Computed values

Al2O3 on Al0.25Ga0.75N(0001), N atom (bonded to 3 Al at 1.90 to 1.91 Å; 0.0 Å from the defect's centre; 1.3 Å into the Al0.25Ga0.75N from the interface at the N face (000-1) of Al0.25Ga0.75N) at an N dangling bond (backed by three Al) (charge 0; spin moment 1 μB; 1.3 Å into the Al0.25Ga0.75N from the interface at the N face (000-1) of Al0.25Ga0.75N) in a stack
functional: HSE06 hybrid DFT
remark: one small model of the interface; the glass has partly ordered
intrinsic-atomic-orbital (IAO) charge of N (ground state): -0.73 e

β-Si3N4 (space group P63/m), B on Si's site next to Si on N's site, on the N site with 3 Si neighbours at a mean 1.73 Å, net spin 0 μB at charge 0 and 1 μB at charge -1
functional: r2SCAN meta-GGA
remark: the same atoms are lower as another defect; one charge is never the lowest (negative U); such barriers missed their lab check, and real ones can be far lower
classical capture barrier from the configuration-coordinate curves (electron capture at charge 0): 0.00 eV
Marcus capture barrier (electron capture at charge 0): 0.01 eV

In-Ga-Zn oxide (amorphous, 1:1:4 metal atomic ratio), In atom (bonded to 6 O; 3.70 Å from the defect) at an O vacancy holding one H (charge +1; as H on metal; the missing O was bonded to 1 In and 3 Zn; nearest metals Zn at 1.8 Å, Zn at 1.8 Å, Zn at 2.0 Å, In at 2.4 Å and Ga at 3.6 Å)
functional: LAK on r²SCAN geometries
remark: such values missed their lab check, which had only other elements; a learned potential made the glass
quadrupole coupling C_Q of ¹¹⁵In: 224 MHz

diamond cubic Si (space group Fd-3m), K on Si's site, neutral, 1 unpaired electron, K relaxed off the site, 1e20 defects/cm³
functional: PBEsol (partly with r²SCAN force constants) + T-matrix and Boltzmann transport
remark: the same calculation in r2SCAN missed its lab check; leaves out scattering by the defect's spin or reorientation; from a small supercell, whose images affect the defect strongly; rough, as an atom is too loosely held to be harmonic; rough, as it relaxed to another structure than r2SCAN's; that move may be an artifact of one k-point; sensitive to a small gap between the defect's levels
lattice thermal conductivity at 300 K (with only the defect's mass change): 124 W/(m K)
lattice thermal conductivity at 300 K (with only the defect's force-constant change): 38.7 W/(m K)

o-HfO2 (space group Pca21), defect pair of substitutional Zr on the Hf site and substitutional Ti on the Hf site, charge -1, spin 1/2, about C1 symmetry, nucleus: Zr with 7 O at 2.04 to 2.30 Å, part of the defect, 3.73 Å from the atom with the most spin
functional: r²SCAN on HSE06 geometries
remark: hardly checked against measurements for such a metal; the isotropic part is numerically unsure by about 3 MHz; the electron may be partly the host's own; the isotropic part lacks core polarization; in a test radical the isotropic part was over 25% off the all-electron value
isotropic ⁹¹Zr hyperfine coupling a: 2.50 MHz

dissociation of adsorbed MoF6 into adsorbed MoF5 and F on the Mo-covered, Si-terminated Mo3Si(110) surface (17.7 Mo nm⁻²), supercell area of 1.35 nm²
functional: harmonic transition-state theory on optB88-vdW//rev-vdW-DF2
remark: the same calculation in rev-vdW-DF2 missed its lab check on clean surfaces' barriers; no saddle, as the path falls straight to the products; may be too fast, as any rise to the separated fragments isn't counted
log10 of the reaction probability per collision from the gas (300 °C): 0.0

reaction N2H4* → 2 NH2* on Rh(211) precovered with 1.7 (MeCp) per nm², supercell area of 1.78 nm²
functional: rev-vdW-DF2
remark: this method missed its lab check on clean surfaces' barriers; the layer has a lower arrangement that the search missed
activation barrier from the adsorbed reactant: 0.44 eV
reverse activation barrier from the separately adsorbed products: 2.67 eV

gas-phase dissociation NbCl4(NHMe) → NbCl3(NHMe) + Cl
functional: CCSD(T)//ωB97X-D3(BJ)
remark: not checked against measurements; some of this molecule's thresholds have a large triples correction
bond dissociation energy at 0 K: 3.08 eV

luzonite Ga3AlAs4 (space group P-43m), W in an interstitial position, atomically ordered alloy
functional: DD-RSH-CAM
remark: a lower state may be missing; this method missed its lab check on levels
zero phonon line (hole capture at charge 0): 0.98 eV
relaxation energy (hole capture at charge 0): 0.14 eV
mean phonon energy (hole capture at charge 0): 28 meV
lower bound on the Huang Rhys factor (hole capture at charge 0): 5.0
classical barrier to nonradiative capture (hole capture at charge 0): 1.24 eV
emission peak if radiative (hole capture at charge 0): 0.84 eV

transition structure for formation of MoClF4 and SiCl3F via gas-phase ligand exchange of MoF5 with SiCl4, on the doublet potential energy surface
functional: ωB97X-D3(BJ)
magnitude of the imaginary frequency: 85 cm-1
total Hirshfeld charge on the first reactant's atoms: 0.04 e
net spin population on the first reactant's atoms: 0.96

adsorbate-free monoclinic ZrO2(-111) surface, ordered monolayer of the carboxylic acid C12H25NO2 (R-COOH → RCOO* + H*, R = 11-aminoundecyl, H* on a surface anion), 4.51 molecules per square nanometre, with 2 in the computational cell
functional: optB88-vdW on rev-vdW-DF2 geometries
remark: not checked against measurements
reaction energy per molecule (from the uncoated surface and the gas, negative if favourable): -3.40 eV

amorphous indium gallium oxide with an atomic In:Ga ratio of 1:5, Ga atom (bonded to 4 O at 1.81 to 1.89 Å) (the lower in coupling of 2 such), defect-free quenched configuration #3
functional: HSE06 on r²SCAN geometries
remark: such values missed their lab check; a learned potential made the glass; the sign means little, as η is near 1
quadrupole coupling C_Q of ⁷¹Ga: -18.8 MHz